Calculated properties

rhombohedral GaBiTe2 (R-3m, No. 166) by MACE-MPA-0 (machine-learned potential) -> formation energy -0.25 eV/atom
monoclinic Bi2Se3O10 (C2/c, No. 15) by hybrid DFT (HSE06) (remark: doubtful: it includes the strain energy of another functional's geometry) -> formation energy -0.94 eV/atom
monoclinic LaYSi2O7 (C2/c, No. 15), ordered C2 structure with 33% unlike-atom pairs by SCAN (remark: doubtful: it includes the strain energy of another functional's geometry) -> formation energy -3.54 eV/atom
WMo2O8 (P-3m1) by r2SCAN+rVV10 -> formation energy -2.10 eV/atom
rhombohedral In2Ga2BSb5 (R3m, No. 160) by PET-OMAD-S (machine-learned potential) -> formation energy 0.14 eV/atom
Sn3Se2Te (P-3m1), started as P-3m1 by RPA@r2SCAN -> formation energy -0.36 eV/atom
hexagonal MgYAu2 (P6_3/mmc, No. 194) by DFT (r2SCAN) -> formation energy -0.83 eV/atom
monoclinic CoNiSi2 (P2_1, No. 4) by MACE-MPA-0 (machine-learned potential) -> formation energy -0.54 eV/atom
rhombohedral Lu3ScO6 (R-3, No. 148) by SevenNet-0 (machine-learned potential) -> formation energy -3.70 eV/atom
monoclinic Re3WTe2S2Se4 (Pm, No. 6) by DFT (LDA) (remark: doubtful: it includes the strain energy of another functional's geometry) -> formation energy -0.23 eV/atom
cubic Hf4B3C (Pm-3m, No. 221) by PET-OMAD-S (machine-learned potential) -> formation energy -0.54 eV/atom
rhombohedral Zn3InAlSe6 (R3, No. 146) by hybrid DFT (HSE06) -> formation energy -0.85 eV/atom
trigonal Ru5Co7 (P3m1, No. 156) by DFT (PBEsol) -> formation energy 0.13 eV/atom
trigonal Cd2MgSSe2 (P-3m1, No. 164) by DFT (LDA) -> formation energy -0.77 eV/atom
rhombohedral MgY2HfO6 (R3, No. 146) by RPA@r2SCAN (remark: doubtful: it includes the strain energy of another functional's geometry) -> formation energy -3.66 eV/atom
monoclinic AgCu4NiAl2 (Pm, No. 6) by PET-OMat-S (machine-learned potential) -> formation energy -0.17 eV/atom
tetragonal Fe2Rh5Pd (I4/mmm, No. 139) by DFT (r2SCAN) -> formation energy -0.07 eV/atom
orthorhombic PbCa3S4 (Cmmm, No. 65) by PET-OMat-S (machine-learned potential) -> formation energy -1.74 eV/atom
trigonal Hg3Se2Te (P31m, No. 157) by N12 -> formation energy -0.16 eV/atom
rhombohedral Li4CuBr5 (R3m, No. 160) by DFT (PBEsol) -> formation energy -1.39 eV/atom
cubic Fe3Rh (Fm-3m, No. 225) by hybrid DFT (HSE06) (remark: doubtful: it includes the strain energy of another functional's geometry) -> formation energy -0.26 eV/atom
monoclinic Ba2Zn2PSbO (Cm, No. 8) by DFT (LDA) (remark: doubtful: it includes the strain energy of another functional's geometry) -> formation energy -1.26 eV/atom
tetradymite-type Bi2SeTe2 by r2SCAN+rVV10 -> formation energy -0.34 eV/atom; vs experiment: formation enthalpy = -112 kJ/mol
TiTaW4 (F-43m) by DFT (r2SCAN) -> formation energy 0.03 eV/atom